r²SCAN gives an O atom (bonded to 1 In, 1 Ga and 2 Zn; 3.21 Å from the defect) at interstitial H (charge -1; as H on metal; nearest metals Zn at 1.6 Å, Zn at 1.7 Å, In at 2.9 Å, In at 2.9 Å and Zn at 3.0 Å) in amorphous mixed oxide of indium, gallium and zinc in the atomic proportions 1:1:4 (remark: not checked against measurements; a learned potential made the glass; usually not the lowest form at this charge; without the cell's charged background, about 0.2 eV higher per unit of positive charge; with the core hole its sign may differ) an O 1s binding energy shift without final-state effects, relative to the O average in the defect-free film of 0.03 eV and a change in the atom's initial-state O 1s binding energy on introducing the defect of 0.12 eV.
r²SCAN gives an O atom (bonded to 3 Ga; 3.39 Å from the defect) at interstitial H (charge +1; as a hydroxyl; nearest metals Ga at 2.4 Å, Ga at 2.5 Å, Ga at 2.7 Å, Ga at 3.0 Å and Ga at 3.5 Å) in Ga₂O₃ in the amorphous state (remark: not checked against measurements; a learned potential made the glass; includes a lasting rearrangement of the glass; without the cell's charged background, about 0.2 eV higher per unit of positive charge; with the core hole its sign may differ) an O 1s binding energy shift without final-state effects, relative to the O average in the defect-free film of 0.17 eV and a change in the atom's initial-state O 1s binding energy on introducing the defect of 0.02 eV.
r²SCAN predicts that an O atom (of a hydroxyl; neighbours In at 2.23 Å (which has 6 O), In at 2.24 Å (5 O), In at 2.35 Å (6 O); H at 1.027 Å; 1.03 Å from the defect) at interstitial H (charge -1; as a hydroxyl; nearest metals In at 2.3 Å, In at 2.4 Å, In at 2.7 Å, In at 2.9 Å and In at 2.9 Å) in amorphous In-Ga mixed oxide with a molar In-to-Ga ratio of 3:1 (remark: not checked against measurements; a learned potential made the glass; metals trap two of the electrons, and in HSE06 such forms are almost never as stable as charge +1; without the cell's charged background, about 0.2 eV higher per unit of positive charge; with the core hole its sign may differ) has an O 1s binding energy shift without final-state effects, relative to the O average in the defect-free film of 0.25 eV and a change in the atom's initial-state O 1s binding energy on introducing the defect of 0.56 eV.
r²SCAN gives an O atom (neighbours In at 2.03 Å (which has 5 O), In at 2.12 Å (5 O), In at 2.17 Å (5 O); 2.7 Å from the defect) at an O vacancy (charge 0; the missing O was bonded to 3 In; nearest metals In at 1.7 Å, In at 2.1 Å, In at 2.5 Å, In at 3.1 Å and In at 3.1 Å) in amorphous mixed oxide of indium, gallium and zinc in the atomic proportions 4:1:1 (remark: not checked against measurements; a learned potential made the glass; it may ionize in a larger cell; with the core hole its sign may differ) an O 1s binding energy shift without final-state effects, relative to the O average in the defect-free film of -0.35 eV and a change in the atom's initial-state O 1s binding energy on introducing the defect of 0.46 eV.
r²SCAN gives an O atom (bonded to 2 In and 1 Ga; 3.78 Å from the defect) at an O vacancy holding two H (charge +2; as one H on metal and a hydroxyl; the missing O was bonded to 2 In and 2 Ga; nearest metals Ga at 1.7 Å, In at 2.3 Å, In at 2.4 Å, Ga at 2.6 Å and In at 3.5 Å) in amorphous mixed oxide of indium, gallium and zinc in the atomic proportions 3:2:1 (remark: not checked against measurements; a learned potential made the glass; without the cell's charged background, about 0.2 eV higher per unit of positive charge; with the core hole its sign may differ) an O 1s binding energy shift without final-state effects, relative to the O average in the defect-free film of -0.58 eV and a change in the atom's initial-state O 1s binding energy on introducing the defect of 0.18 eV.
r²SCAN gives an O atom (bonded to 2 In, 1 Ga and 1 Zn; to 2 In and 1 Zn without the defect; 1.64 Å from the defect) at an O vacancy with one H 3.9 Å away (charge -1; as H on metal; the missing O was bonded to 2 In and 1 Zn; the metals nearest to the vacant site are Ga at 1.1 Å, Zn at 1.8 Å, Zn at 2.0 Å, In at 3.3 Å and Zn at 3.4 Å) in amorphous mixed oxide of indium, gallium and zinc in the atomic proportions 3:1:1 (remark: not checked against measurements; a learned potential made the glass; it may ionize in a larger cell; metals trap two of the electrons, and in HSE06 such forms are almost never as stable as charge +1; without the cell's charged background, about 0.2 eV higher per unit of positive charge; with the core hole its sign may differ) an O 1s binding energy shift without final-state effects, relative to the O average in the defect-free film of -0.07 eV and a change in the atom's initial-state O 1s binding energy on introducing the defect of 0.24 eV.
r²SCAN gives an O atom (bonded to 1 Ga and 2 Zn; 3.09 Å from the defect) at interstitial H (charge -1; as a hydroxyl; nearest metals Zn at 2.4 Å, Zn at 2.5 Å, Ga at 2.6 Å, Zn at 2.7 Å and Ga at 3.2 Å) in amorphous Ga-Zn mixed oxide with a molar Ga-to-Zn ratio of 1:2 (remark: not checked against measurements; a learned potential made the glass; the structure isn't a minimum in HSE06; metals trap two of the electrons, and in HSE06 such forms are almost never as stable as charge +1; includes a lasting rearrangement of the glass; without the cell's charged background, about 0.2 eV higher per unit of positive charge; with the core hole its sign may differ) an O 1s binding energy shift without final-state effects, relative to the O average in the defect-free film of -0.43 eV and a change in the atom's initial-state O 1s binding energy on introducing the defect of 0.20 eV.
r²SCAN predicts that an O atom (bonded to 4 In; 2.52 Å from the defect) at an O vacancy holding one H (charge +1; as H on metal; the missing O was bonded to 3 In; nearest metals In at 1.9 Å, In at 2.0 Å, In at 2.1 Å, Zn at 3.5 Å and In at 3.5 Å) in amorphous In-Zn mixed oxide with a molar In-to-Zn ratio of 5:1 (remark: not checked against measurements; a learned potential made the glass; without the cell's charged background, about 0.2 eV higher per unit of positive charge; with the core hole its sign may differ) has an O 1s binding energy shift without final-state effects, relative to the O average in the defect-free film of 0.31 eV and a change in the atom's initial-state O 1s binding energy on introducing the defect of 0.39 eV.
r²SCAN gives an O atom (neighbours Ga at 1.83 Å (which has 4 O), Ga at 1.92 Å (5 O), In at 2.40 Å (6 O)) in amorphous In-Ga-Zn oxide (In:Ga:Zn = 2:3:1) (defect-free, quenched sample 4) (remark: not checked against measurements; a learned potential made the glass) an O 1s binding energy shift without final-state effects, relative to the O average in the defect-free film of -0.22 eV.
r²SCAN gives an O atom (bonded to 1 In and 2 Ga; 2.89 Å from the defect) at an O vacancy holding one H (charge -1; as H on metal; the missing O was bonded to 3 Ga; nearest metals Ga at 1.6 Å, Ga at 1.8 Å, Ga at 2.5 Å, Ga at 3.4 Å and Ga at 3.6 Å) in amorphous In-Ga mixed oxide with a molar In-to-Ga ratio of 1:5 (remark: not checked against measurements; a learned potential made the glass; metals trap two of the electrons, and in HSE06 such forms are almost never as stable as charge +1; without the cell's charged background, about 0.2 eV higher per unit of positive charge; with the core hole its sign may differ) an O 1s binding energy shift without final-state effects, relative to the O average in the defect-free film of 0.46 eV and a change in the atom's initial-state O 1s binding energy on introducing the defect of 0.01 eV.
r²SCAN predicts that an O atom (bonded to 3 In and 1 Zn; to 4 In without the defect; 3.66 Å from the defect) at interstitial H (charge +1; as a hydroxyl; nearest metals Zn at 2.6 Å, In at 2.6 Å, In at 2.7 Å, In at 2.7 Å and In at 2.8 Å) in amorphous mixed oxide of indium, gallium and zinc in the atomic proportions 5:1:3 (remark: not checked against measurements; a learned potential made the glass; without the cell's charged background, about 0.2 eV higher per unit of positive charge; with the core hole its sign may differ) has an O 1s binding energy shift without final-state effects, relative to the O average in the defect-free film of -0.02 eV and a change in the atom's initial-state O 1s binding energy on introducing the defect of -0.05 eV.
r²SCAN predicts that an O atom (neighbours Zn at 1.96 Å (which has 4 O), Zn at 2.00 Å (4 O), Zn at 2.05 Å (4 O), Zn at 2.19 Å (4 O), In at 2.60 Å (6 O)) in amorphous mixed oxide of indium, gallium and zinc in the atomic proportions 1:3:6 (pristine structure from quench run 5) (remark: not checked against measurements; a learned potential made the glass) has an O 1s binding energy shift without final-state effects, relative to the O average in the defect-free film of 0.40 eV.
r²SCAN predicts that an O atom (bonded to 3 Ga; 3.42 Å from the defect) at an O vacancy holding one H (charge -1; as H on metal; the missing O was bonded to 3 Ga and 1 Zn; nearest metals Ga at 1.6 Å, Ga at 1.7 Å, Ga at 2.3 Å, Zn at 2.6 Å and Ga at 3.4 Å) in amorphous Ga-Zn mixed oxide with a molar Ga-to-Zn ratio of 5:1 (remark: not checked against measurements; a learned potential made the glass; metals trap two of the electrons; without the cell's charged background, about 0.2 eV higher per unit of positive charge; with the core hole its sign may differ) has an O 1s binding energy shift without final-state effects, relative to the O average in the defect-free film of -0.20 eV and a change in the atom's initial-state O 1s binding energy on introducing the defect of -0.13 eV.
r²SCAN predicts that an O atom (bonded to 1 In and 2 Ga; 3.05 Å from the defect) at an O vacancy with one H 2.5 Å away (charge -1; as H on metal; the missing O was bonded to 2 In and 2 Zn; the metals nearest to the vacant site are In at 1.7 Å, Zn at 1.8 Å, In at 2.1 Å, Zn at 2.3 Å and Ga at 3.4 Å) in amorphous InGaZnO₄ with a low mass density of 5.24 g cm⁻³ (remark: not checked against measurements; a learned potential made the glass; it may ionize in a larger cell; metals trap two of the electrons, and in HSE06 such forms are almost never as stable as charge +1; without the cell's charged background, about 0.2 eV higher per unit of positive charge; with the core hole its sign may differ) has an O 1s binding energy shift without final-state effects, relative to the O average in the defect-free film of -0.17 eV and a change in the atom's initial-state O 1s binding energy on introducing the defect of -0.19 eV.
r²SCAN predicts that an O atom (bonded to 3 In and 1 Zn; 2.87 Å from the defect) at an O vacancy (charge 0; the missing O was bonded to 3 In and 1 Zn; nearest metals In at 1.7 Å, Zn at 1.9 Å, In at 2.5 Å, In at 2.6 Å and In at 3.2 Å) in amorphous mixed oxide of indium, gallium and zinc in the atomic proportions 2:1:3 (remark: not checked against measurements; a learned potential made the glass; includes a lasting rearrangement of the glass; with the core hole its sign may differ) has an O 1s binding energy shift without final-state effects, relative to the O average in the defect-free film of 0.45 eV and a change in the atom's initial-state O 1s binding energy on introducing the defect of 0.25 eV.
r²SCAN predicts that an O atom (bonded to 1 In and 2 Ga; 3.70 Å from the defect) at an O vacancy with one H 2.6 Å away (charge -1; as H on metal; the missing O was bonded to 2 In and 1 Ga; the metals nearest to the vacant site are Ga at 1.6 Å, In at 1.9 Å, In at 2.0 Å, Ga at 3.6 Å and In at 3.7 Å) in amorphous In-Ga mixed oxide with a molar In-to-Ga ratio of 1:1 (remark: not checked against measurements; a learned potential made the glass; metals trap two of the electrons, and in HSE06 such forms are almost never as stable as charge +1; without the cell's charged background, about 0.2 eV higher per unit of positive charge; with the core hole its sign may differ) has an O 1s binding energy shift without final-state effects, relative to the O average in the defect-free film of -0.16 eV and a change in the atom's initial-state O 1s binding energy on introducing the defect of -0.07 eV.